Within ωB97M-V//ωB97X-D3(BJ), gaseous Ag(MeCp) (name: (methylcyclopentadienyl)silver) is found to have a weight of Ag-centered 5s orbitals in the relaxed anion's excess-electron orbital of 80 %, a weight of C-centered 2p orbitals in the relaxed anion's excess-electron orbital of 10 %, a share of the attached electron's orbital in the relaxed anion not accounted for by the isolated atoms' occupied shells of 8 % and a root-mean-square radius of the excess electron's orbital at the optimized anion geometry of 2.4 angstrom.

gaseous Ag(O2CH) (name: (formato)silver) was studied in ωB97M-V//ωB97X-D3(BJ), where its weight of Ag-centered 5s orbitals in the relaxed anion's excess-electron orbital equals 78 %, its weight of O-centered 2p orbitals in the relaxed anion's excess-electron orbital equals 6 %, its share of the attached electron's orbital in the relaxed anion not accounted for by the isolated atoms' occupied shells equals 13 % and its root-mean-square radius of the excess electron's orbital at the optimized anion geometry equals 2.3 angstrom.

gaseous AgH (name: silver monohydride) was studied in ωB97M-V//ωB97X-D3(BJ), where its weight of Ag-centered 5s orbitals in the relaxed anion's excess-electron orbital equals 48 %, its weight of H-centered 1s orbitals in the relaxed anion's excess-electron orbital equals 21 %, its share of the attached electron's orbital in the relaxed anion not accounted for by the isolated atoms' occupied shells equals 30 % and its root-mean-square radius of the excess electron's orbital at the optimized anion geometry equals 2.6 angstrom.

Within ωB97M-V//ωB97X-D3(BJ), gaseous AgBr (name: silver monobromide) is found to have a weight of Ag-centered 5s orbitals in the relaxed anion's excess-electron orbital of 74 %, a weight of Br-centered 4p orbitals in the relaxed anion's excess-electron orbital of 11 %, a share of the attached electron's orbital in the relaxed anion not accounted for by the isolated atoms' occupied shells of 12 % and a root-mean-square radius of the excess electron's orbital at the optimized anion geometry of 2.4 angstrom.